Computed values

Compound & Space group & Theory & Shear modulus (Hill average) [GPa] & Young's modulus (Hill average) [GPa] & Elastic constant C11 [GPa] & Elastic constant C12 [GPa] & Elastic constant C13 [GPa] & Elastic constant C33 [GPa] \\
\hline
Sr$_{2}$NbSnO$_{6}$ & #123 & MACE-MPA-0 (machine-learned potential) & 72.06 & 182.9 & 227.8 & 106.4 & 65.17 & 259.8 \\
Ge$_{3}$Sn & #115 & MACE-MPA-0 (machine-learned potential) & 25.42 & 66.39 & 93.60 & 30.67 & 45.84 & 81.05 \\
Pd$_{3}$TeSe$_{5}$ & #157 & PET-MAD-S 1.6 (machine-learned potential) & 26.09 & 63.87 & 96.20 & 33.23 & 21.44 & 39.82 \\
Ga$_{4}$Al$_{3}$Sb$_{3}$As$_{4}$ & #160 & PET-MAD-S 1.6 (machine-learned potential) & 34.25 & 85.96 & 108.4 & 35.15 & 29.35 & 122.1 \\